| crystal | symmetry | system | theory | remark | result | lab value |
|---|---|---|---|---|---|---|
| SnHfS4 | P-3m1, #164 | Va_Hf⁰ center, supercell size: 24 atoms | PBE | - | net spin magnetization integrated over the cell 1.926 Bohr magnetons; maximum local spin moment 0.486 Bohr magnetons | - |
| ε-Ag3Sn | Pmmn | Zn substituting for Ag (site 2 of 2), 1 in 24 | PBE | - | length of lattice vector a 4.849 Å; b 6.090 Å; c 5.253 Å; mean dopant-site bond length (CN = 12) 2.997 Å; relative variation of the volume per atom -0.183 % | - |
| 3R-NbS2 | - | atomically thin sheet, 3-layer | rev-vdW-DF2 | - | DOS near EF (about ±0.2 eV) 0.848 states/eV per atom | - |
| Pt2Si | I4/mmm | Bi substituting for Si, 1 in 8 | PBEsol | doubtful | ΔE_sub 3.5 eV | - |
| In4P2AsSb | Pmm2 | - | PBEsol | doubtful | polycrystalline shear modulus in the Voigt-Reuss-Hill approximation 26.56 GPa; polycrystalline Young's modulus (Hill) 68.88 GPa; Poisson's ratio (Hill) 0.296; estimated Vickers hardness (empirical correlation) 4.011 GPa; isotropic aggregate VP 4.171 km s⁻¹; vt (polycrystal) 2.243 km s⁻¹ | - |
| (100) ordered Ga0.2Al0.8As surface | I-4, #82 | 18.0 Å thick film | PBEsol | - | theoretical VBM–CBM gap 0.6 eV | - |
| Ta3Nb2 | C2/m | - | MACE-MPA-0 (machine-learned potential) | - | atomic volume 18 Å³ per atom | - |
| (0001) ordered Sn0.5Ge0.5 surface | R-3m, #166 | 21.5 Å layer with hydrogen surface passivation | PBE | - | E_surf with the bulk solid and H2 molecules as reference states 0.424 J m⁻² | - |
| Al3Hf | C2/m, #12 | Va_Hf⁰ center, supercell of 32 atoms, under hafnium-rich conditions | PBEsol | - | formation enthalpy 2.3 eV | - |
| (11-20) SnPbSTe surface | R3m, #160 | 6.5 Å thick film | PET-OMat-S (machine-learned potential) | - | surface energy σ 0.3 J m⁻² | - |
| SbBr3 | C2/m | sheet, 1 layer | PET-OMat-S+D3(BJ) (machine-learned potential) | - | energy of cleavage 0.2 J m⁻² | - |
| GeSi2N4 | P21/m, #11 | N_i⁰ center, supercell size: 28 atoms | PBEsol | - | theoretical widest DOS gap near the Fermi level EF 1.911 eV; theoretical electronic gap between occupied and empty levels 0.955 eV | - |
| Mn3SeTe2 | P-3m1, #164 | Va_Mn⁰ center (next to 3 Se and 3 Te), relative to the pure elements, supercell of 24 atoms | PBEsol | - | formation enthalpy -0.9 eV | - |
| WZrN2 | P-6m2, #187 | Sn_Zr center, with 25% tin | PBEsol | - | c 4.390 Å; mean dopant-site bond length (CN = 5) 2.097 Å; relative variation of the volume per atom 1.382 % | - |
| ZrSi2N4 | Pm, #6 | O_N center (site 3 of 8), with 6.25% oxygen | r²SCAN+rVV10 | - | net spin magnetization integrated over the cell 1 Bohr magnetons; maximum local spin moment 0.119 Bohr magnetons | - |
| GaAl2In2Y3N8 | Cm, #8 | Ti_Y center (site 3 of 3), site fraction 1/6 | PBEsol | - | length of lattice vector a 20.89 Å; b 3.180 Å; c 5.585 Å; mean dopant-site bond length (CN = 6) 2.167 Å; relative variation of the volume per atom -3.136 % | - |
| (11-20) ordered In0.25Al0.75N surface | P3m1, #156 | 6.4 Å thick film | PBEsol | - | EA 4.0 eV | - |
| Al10Co3PtRh | Pm, #6 | - | PBEsol | - | length of lattice vector a 4.978 Å; b 4.158 Å; c 11.51 Å | - |
| ordered TiSi0.5Ge0.5 | P-6m2, #187 | - | PBEsol | doubtful | DOS near EF (about ±0.2 eV) 0.494 states/eV per atom | - |
| B3N2As | Cm, #8 | - | GFN1-xTB (tight binding) | - | theoretical widest DOS gap near the Fermi level EF 1.151 eV; theoretical electronic gap between occupied and empty levels 1.151 eV | - |
| PdAsP | Cc, #9 | - | PET-OMat-S (machine-learned potential) | - | vt (polycrystal) 2.645 km s⁻¹; θD from elastic constants 329.8 K | - |
| NaLaO2 | I41/amd | (110) surface, 5.1 Å film | PBE+D3 | - | theoretical Eg^dir 1.018 eV | - |
| In2Te5 | I4/m | (100) surface, 12.0 Å film | HSE06 | - | EA 4.2 eV | - |
| MoSe2 | P21/m, #11 | atomically thin sheet, 1 monolayer | vdW-DF | doubtful: the k-mesh, or the interpolation on it, may be too coarse | WF 5.2 eV | MoSe2 (phase not stated): work function 4.3 eV (exfoliated monolayer on graphene/SiC, in ambient air, n-type, Kelvin probe microscopy) |